Simulation summary

wurtzite aluminum nitride, Va(N)–Mg(Al), charge 0, atom: Al with 3 N at 1.87 to 1.89 Å, 1.9 Å from the defect by r2SCAN (remark: the vacancy's electrons may be shared out unevenly) => net Bader charge on Al in the ground state 1.78 e, change in Al Bader charge relative to the perfect crystal -0.62 e
alpha-alumina, Va(Al), charge -3, atom: Al with 6 O at 1.85 to 1.97 Å, 2.4 Å from the defect by r2SCAN => net Bader charge on Al in the ground state 2.51 e, change in Al Bader charge relative to the perfect crystal 0.00 e